1. orthorhombic Cu<sub>3</sub>Al (No. 59), (102) surface: r²SCAN surface energy 1.62 J/m²
2. Cu2CdSnTe3S (Cm), (021) surface: r²SCAN+rVV10 (remark: may be polar) surface energy 0.48 J/m²
3. orthorhombic BaAg<sub>2</sub>SiTe<sub>4</sub> (No. 23), (011) surface: r²SCAN (remark: perhaps lowered by a distortion) surface energy 0.33 J/m²
4. monoclinic Sc<sub>4</sub>V<sub>23</sub>FeGe<sub>24</sub> (No. 5), (001) surface: PBEsol surface energy 2.06 J/m²
5. orthorhombic HfGa (No. 57), (110) surface: r²SCAN surface energy 1.83 J/m²
6. monoclinic Bi<sub>3</sub>InTe<sub>4</sub> (No. 6), (001) surface: r²SCAN+rVV10 surface energy 0.15 J/m²
7. monoclinic PtSn<sub>7</sub>W<sub>8</sub>O<sub>32</sub> (No. 5), (11-1) surface: r²SCAN surface energy 0.42 J/m²
8. orthorhombic NiGe (No. 62), (111) surface, no spin: r²SCAN surface energy 1.43 J/m²